Calculated properties

Formula	Case	Functional	Remark	Result
SnCl4 adsorbed on Ru(0001), with a full layer of H in fcc hollows	coverage 0.99 per nm², intact	vdW-DF2	not checked against measurements	adsorption energy E_ads (negative = exothermic) -0.42 eV
NF₃ on clean anatase TiO₂(101)	not dissociated, surface concentration 0.86E14 cm-2	RPBE-D3//r2SCAN+rVV10	not checked against measurements; at best metastable, as a reacted form is lower in r2SCAN+rVV10	adsorption energy E_ads (negative = exothermic) -0.16 eV
SiF₂ on clean α-Al₂O₃(0001)	not dissociated, surface concentration 0.73E14 cm-2	r2SCAN+rVV10	not checked against measurements; partly dissociated, with a bond stretched by over 18%; at best metastable, as a reacted form is lower in r2SCAN+rVV10	adsorption energy E_ads (negative = exothermic) -2.10 eV
HF adsorbed on fluorinated hexagonal La2O3(0001), with 15.0 F per nm²	not dissociated, surface concentration 0.83E14 cm-2	RPBE-D3//r2SCAN+rVV10	not checked against measurements; one of several forms of this termination; the surface is metastable, as it has a lower form	adsorption energy E_ads (negative = exothermic) -0.40 eV
AlH₂(N(CH₃)₂) adsorbed on the W(110) surface	-	optB88-vdW//rev-vdW-DF2	the same calculation in rev-vdW-DF2 missed its lab check	E_ads (negative if bound) -3.30 eV; formation energy referenced to solid Al and gas-phase CH₄, NH₃ and H₂ -1.15 eV
atomic O adsorbed on fluorinated rutile GeO2(110), with 5.6 terminal F and 5.6 bridging F per nm²	surface concentration 0.93E14 cm-2	ωB97M-V//r2SCAN+rVV10	not checked against measurements; depends on the slab's thickness	adsorption energy E_ads (negative = exothermic) -0.39 eV; adsorption energy per half O₂ molecule consumed, free O₂ as reference 2.29 eV
MeOH adsorbed on amorphous SiO2 with 4.1 F per nm²	not dissociated, surface concentration 0.69E14 cm-2	ωB97M-V//r2SCAN+rVV10	not checked against measurements; one small patch, and a learned potential made the glass; the surface is metastable, as it has a lower form	adsorption energy E_ads (negative = exothermic) -0.50 eV
PhSH adsorbed on amorphous Si2N2O with 1.7 NH2, 3.4 OH and 3.4 NH per nm²	not dissociated, surface concentration 0.85E14 cm-2	ωB97M-V//r2SCAN+rVV10	not checked against measurements; one small patch, and a learned potential made the glass; the surface is metastable, as it has a lower form	adsorption energy E_ads (negative = exothermic) -0.82 eV
SiH₄ adsorbed on the Si-precovered (2.6 nm⁻²), Ni/Si-terminated (111) surface of NiSi	periodic surface cell of 1.16 square nanometres	rev-vdW-DF2	this method missed its lab check on clean surfaces	E_ads (negative if bound) -0.23 eV; adsorption energy penalty vs. the clean surface (positive = weaker binding) 0.04 eV
ClF3 adsorbed on amorphous Si3N4 with 4.3 NH2 and 4.3 NH per nm²	coverage 0.86 per nm², intact	RPBE-D3//r2SCAN+rVV10	not checked against measurements; one small patch, and a learned potential made the glass; the surface is metastable, as it has a lower form; at best metastable, as a reacted form is lower in r2SCAN+rVV10	adsorption energy E_ads (negative = exothermic) -1.51 eV
atomic Cl adsorbed on Al-terminated θ-CuAl2(001) precovered with 15.7 Al per nm²	periodic surface cell of 1.46 square nanometres	RPBE//rev-vdW-DF2	the same calculation in rev-vdW-DF2 missed its lab check on clean surfaces; the surface itself rearranges	E_ads (negative if bound) -3.61 eV; adsorption energy penalty vs. the clean surface (positive = weaker binding) -0.03 eV
trisilylamine adsorbed on Si(100)-(2×1), with one H on each dimer atom	not dissociated, surface concentration 0.85E14 cm-2	ωB97M-V//r2SCAN+rVV10	not checked against measurements	adsorption energy E_ads (negative = exothermic) -0.58 eV
trisilylamine adsorbed on bare Si0.5Ge0.5(100), with buckled dimers (p(2×2))	not dissociated, surface concentration 0.82E14 cm-2	ωB97M-V//r2SCAN+rVV10	the same calculation in r2SCAN+rVV10 missed its lab check; one random arrangement of the alloy; at best metastable, as a reacted form is lower in r2SCAN+rVV10	adsorption energy E_ads (negative = exothermic) -1.33 eV
AlCl₃ on hydroxylated β-Ga₂O₃(010) carrying 5.8 on-top and 5.8 bridging OH groups per square nanometre	not dissociated, surface concentration 0.73E14 cm-2	RPBE-D3//r2SCAN+rVV10	not checked against measurements; counts from the monomer, though the vapour can be largely dimers; at best metastable, as a reacted form is lower in r2SCAN+rVV10	adsorption energy E_ads (negative = exothermic) -1.93 eV
adsorbed NO on β-phase Mo₂N(001) with a mixed Mo–N termination	-	RPBE//rev-vdW-DF2	the same calculation in rev-vdW-DF2 missed its lab check	E_ads (negative if bound) -2.82 eV; formation energy E_f with respect to gaseous NH₃, H₂O and H₂ 1.27 eV
atomic Cl adsorbed on Rh(111) precovered with 7.9 CO per nm²	1.01 nm² cell	optB88-vdW//rev-vdW-DF2	the same calculation in rev-vdW-DF2 missed its lab check on clean surfaces	E_ads (negative if bound) -2.99 eV; adsorption energy penalty vs. the clean surface (positive = weaker binding) 0.53 eV
RuO2 adsorbed on Al-terminated RuAl(100)	-	r2SCAN+rVV10//rev-vdW-DF2	the same calculation in rev-vdW-DF2 missed its lab check	E_ads (negative if bound) -6.80 eV; ΔEf (vs. Ru(s), H₂O(g), H₂(g)) -0.30 eV
atomic Cl adsorbed on Si-terminated tetragonal MoSi2(112) precovered with 7.3 Si per nm²	1.24 nm² cell	RPBE//rev-vdW-DF2	the same calculation in rev-vdW-DF2 missed its lab check on clean surfaces; the surface itself rearranges; the layer rearranges into a lower form than its reference; the search may have missed a lower arrangement of the layer	E_ads (negative if bound) -3.21 eV; adsorption energy penalty vs. the clean surface (positive = weaker binding) 0.24 eV
OH adsorbed on hydroxylated rutile SnO2(110), with 4.7 terminal OH and 4.7 bridging OH per nm²	not dissociated, surface concentration 0.78E14 cm-2	rev-vdW-DF2//r2SCAN+rVV10	not checked against measurements; depends on the slab's thickness; at best metastable, as a reacted form is lower in r2SCAN+rVV10	adsorption energy E_ads (negative = exothermic) -0.67 eV
HfI₄/diamond(100)-(2×1) with one H on every dimer atom	not dissociated, surface concentration 0.99E14 cm-2	r2SCAN+rVV10	not checked against measurements	adsorption energy E_ads (negative = exothermic) -0.54 eV
CHF₃ on a free-standing MoS₂ monolayer	not dissociated, surface concentration 0.72E14 cm-2	ωB97M-V//r2SCAN+rVV10	not checked against measurements	adsorption energy E_ads (negative = exothermic) -0.20 eV
IrCl(CO)3 adsorbed on Ir(111)	-	optB88-vdW//rev-vdW-DF2	the same calculation in rev-vdW-DF2 missed its lab check	E_ads (negative if bound) -3.24 eV; E_form (ref. Ir(s), CH₄(g), H₂O(g), HCl(g), H₂(g)) 2.68 eV
DMATMS adsorbed on the bare Cu(100) surface	not dissociated, surface concentration 0.99E14 cm-2	rev-vdW-DF2	the same calculation in r2SCAN+rVV10 missed its lab check	adsorption energy E_ads (negative = exothermic) -0.81 eV
CH₃ on the bare CoSi₂(111) surface, terminated by a complete Si-Co-Si trilayer	not dissociated, surface concentration 0.91E14 cm-2	RPBE	not checked against measurements	adsorption energy E_ads (negative = exothermic) -2.06 eV
AlHCl₂ on the Al/Ir-terminated (110) surface of IrAl	-	RPBE//rev-vdW-DF2	the same calculation in rev-vdW-DF2 missed its lab check; a bond is so stretched that an adsorbate may be little more than its pieces	E_ads (negative if bound) -2.32 eV; ΔEf (vs. Al(s), HCl(g), H₂(g)) -3.94 eV
SiMe4 adsorbed on bare C54-TiSi2(001)	not dissociated, surface concentration 0.64E14 cm-2	r2SCAN+rVV10	not checked against measurements; the thin slab distorts; the surface is metastable, as it has a lower form	adsorption energy E_ads (negative = exothermic) -0.71 eV
fluorinated m-ZrO₂(1̄11) (18.0 F/nm²) with adsorbed PH₃	not dissociated, surface concentration 0.75E14 cm-2	ωB97M-V//r2SCAN+rVV10	not checked against measurements; the surface is metastable, as it has a lower form; a bond of the surface opens	adsorption energy E_ads (negative = exothermic) -0.65 eV
MoOF₄* on Mo(111)	-	rev-vdW-DF2	this method missed its lab check; some starts fell apart, so it may be short-lived	E_ads (negative if bound) -4.67 eV; formation energy referenced to solid Mo and gas-phase HF, H₂O and H₂ -5.93 eV
Zr(NMe2)4 adsorbed on fluorinated wurtzite ZnO(10-10), with 11.9 F per nm²	not dissociated, surface concentration 0.50E14 cm-2	rev-vdW-DF2//r2SCAN+rVV10	not checked against measurements; the surface is metastable, as it has a lower form; a bond of the surface opens	adsorption energy E_ads (negative = exothermic) -2.60 eV
MoF₆ on clean NiAl(110)	not dissociated, surface concentration 1.08E14 cm-2	r2SCAN+rVV10	this method missed its lab check; partly dissociated, with a bond stretched by over 18%	adsorption energy E_ads (negative = exothermic) -3.23 eV
SiF₃I/t-WSi₂(112) (Si-terminated)	-	RPBE//rev-vdW-DF2	the same calculation in rev-vdW-DF2 missed its lab check	E_ads (negative if bound) 0.16 eV; formation energy relative to HF(g), SiH₄(g), HI(g) and H₂(g) -3.83 eV
AlCl₃ on the bare Y₂O₃(111) surface, bixbyite structure	not dissociated, surface concentration 0.52E14 cm-2	RPA@PBEsol//r2SCAN+rVV10	not checked against measurements; counts from the monomer, though the vapour can be largely dimers; at best metastable, as a reacted form is lower in r2SCAN+rVV10	adsorption energy E_ads (negative = exothermic) -3.87 eV